| Compound | Space group | Functional | Magnetic moment [μ_B/atom] |
|---|---|---|---|
| Y6ZnTe2 | Pnma | r2SCAN+rVV10 | 0.00 |
| Ag2ZnAuF6 | P-1 | r2SCAN meta-GGA | 0.00 |
| Ba$_3$YMo$_2$O$_9$ | C2/m, No. 12 | r2SCAN+U | 0.00 |
| MnVSbO$_6$ | Pbcn, No. 60 | r2SCAN+U | 0.56 |
| ScTiSi | P-62m, No. 189 | r2SCAN meta-GGA | 0.36 |
| BaCuMnSe$_3$ | P2$_1$/m, No. 11 | r2SCAN meta-GGA | 0.67 |
| Ca$_3$TaO$_6$ | R-3, No. 148 | r2SCAN meta-GGA | 0.10 |
| K$_3$Cu$_2$Cl$_6$ | Immm, No. 71 | r2SCAN+U+rVV10 | 0.00 |
| KNi(N2HS2)(CN)2 | P21/c | r2SCAN+rVV10 | 0.00 |
| Gd$_6$NpO$_{12}$ | R-3, No. 148 | r2SCAN+U | 0.05 |
| Th$_2$PuS$_3$ | C2/m, No. 12 | r2SCAN meta-GGA | 0.00 |
| CoRh$_2$F$_{11}$ | Iba2, No. 45 | r2SCAN+U+rVV10 | 0.43 |
| TiNiRuAl | F-43m, No. 216 | r2SCAN meta-GGA | 0.20 |
| TlNpTaO$_6$ | Imma, No. 74 | r2SCAN+U | 0.00 |
| Rb2SnVI6 | Fm-3m | r2SCAN+U+rVV10 | 0.00 |
| Pu$_2$N$_2$F | C2/m, No. 12 | r2SCAN meta-GGA | 1.80 |